First-principles data

| Formula | Symmetry | Case | Method | Remark | Result |
|---|---|---|---|---|---|
| rhombohedral perovskite AlLaO₃ | - | magnesium–vacancy defect pair (Mg_Al–V_Al), q = -2 | r²SCAN | such values missed their lab check | O 1s XPS binding energy shift from the pristine host (initial-state approximation, one atom 1.0 Å away from the defect center) 1.80 eV; average initial-state O 1s core-level shift (CLS, binding-energy scale) from pristine bulk for 2 atoms in the shell 2.5 Å from the defect center, lower in value of the shell's 2 environments -0.33 eV; initial-state ΔE_B(O 1s) w.r.t. perfect crystal (one atom at r = 2.5 Å from defect center, higher-valued of 2 site types at this r) 2.18 eV; O 1s BE shift vs. the defect-free crystal in the initial-state approximation (single atom 2.7 Å from the defect centre, 3rd highest in value of 3 environments at this distance) -1.07 eV; initial-state O 1s core-level binding energy shift relative to the pristine crystal for an atom 2.7 Å from the defect center (2nd highest value among 3 inequivalent site types at that distance) -0.86 eV; initial-state O 1s core-level binding-energy shift relative to the perfect crystal (single atom 2.7 Å from the defect center, highest value among 3 inequivalent sites at that distance) -0.30 eV |
| monoclinic ZrO2 | P21/c | Cl on O's site next to Ge on Zr's site, charge -1, on the O site with 3 Zr at 2.05 to 2.16 Å | r²SCAN | such values missed their lab check | O 1s XPS binding energy shift from the pristine host (initial-state approximation, one atom 3.3 Å away from the defect center) -0.07 eV; initial-state O 1s ΔBE referenced to the defect-free host (1 atom, distance to defect center 3.6 Å, algebraic minimum over 2 nonequivalent sites at that distance) -0.31 eV; initial-state ΔE_B(O 1s) w.r.t. perfect crystal (one atom at r = 3.6 Å from defect center, higher-valued of 2 site types at this r) -0.21 eV; initial-state O 1s core-level shift (CLS) in binding energy vs. pristine bulk, mean over 2 atoms 3.9 Å from the defect centre -0.17 eV; O 1s XPS binding energy shift from the pristine host (initial-state approximation, one atom 4.9 Å away from the defect center) -0.27 eV; O 1s XPS binding energy shift from the pristine host (initial-state approximation, one atom 5.0 Å away from the defect center) -0.29 eV |
| alpha-Al₂O₃ | R3̄c | fluorine–yttrium defect pair (F_O–Y_Al), q = -1 | r²SCAN | such values missed their lab check | O 1s XPS binding energy shift from the pristine host (initial-state approximation, one atom 2.3 Å away from the defect center) -0.94 eV; O 1s XPS binding energy shift from the pristine host (initial-state approximation, one atom 2.5 Å away from the defect center) -0.60 eV; O 1s XPS binding energy shift from the pristine host (initial-state approximation, one atom 2.6 Å away from the defect center) -0.67 eV; O 1s XPS binding energy shift from the pristine host (initial-state approximation, one atom 2.7 Å away from the defect center) -0.78 eV; O 1s XPS binding energy shift from the pristine host (initial-state approximation, one atom 2.8 Å away from the defect center) -0.59 eV; O 1s BE shift vs. the defect-free crystal in the initial-state approximation (single atom 3.1 Å from the defect centre, 3rd highest in value of 3 environments at this distance) -0.70 eV |
| beta-Ga₂O₃ | - | indium–zinc defect pair (In_Ga–Zn_Ga), net charge -1, at the Ga lattice position having 6 O atoms 1.94 to 2.07 Å away | r²SCAN | such values missed their lab check | O 1s XPS binding energy shift from the pristine host (initial-state approximation, one atom 1.4 Å away from the defect center) -0.73 eV; O 1s XPS binding energy shift from the pristine host (initial-state approximation, one atom 1.5 Å away from the defect center) -0.79 eV; O 1s XPS binding energy shift from the pristine host (initial-state approximation, one atom 2.4 Å away from the defect center) -0.78 eV; O 1s XPS binding energy shift from the pristine host (initial-state approximation, one atom 2.5 Å away from the defect center) -0.46 eV; O 1s XPS binding energy shift from the pristine host (initial-state approximation, one atom 2.6 Å away from the defect center) -0.76 eV; O 1s XPS binding energy shift from the pristine host (initial-state approximation, one atom 2.7 Å away from the defect center) -0.42 eV |